Computed values

We ran MS-B86bl on CsHgInCl6 in P312 and found that its V/N is 37.3 A^3/atom.
When trigonal Ba2SrIn2 in P-3m1 is calculated with HISS+SOC, the V/N is 43.4 A^3/atom.
When hexagonal Pd3Cu in P6_3/mmc is calculated with HSE06 hybrid DFT, the V/N is 14.3 A^3/atom.
We ran vdW-DF3-opt1 on cubic LaScAl2 in Fm-3m and found that its V/N is 22.8 A^3/atom.
When trigonal In5GaP5As in P3m1 (-1% biaxial strain in the (11-20) plane) is calculated with GFN1-xTB (tight binding), the V/N is 25.7 A^3/atom.
We ran PET-OMat-S (machine-learned potential) on rhombohedral Ca2BiBr in R-3m (+2% uniaxial strain along [0001]) and found that its V/N is 34.2 A^3/atom.
When V4C3 in Cmmm is calculated with PET-MAD-S 1.6 (machine-learned potential), the V/N is 9.8 A^3/atom.
We ran SCAN+rVV10 on trigonal YAgSe2 in P3m1 and found that its V/N is 25.9 A^3/atom.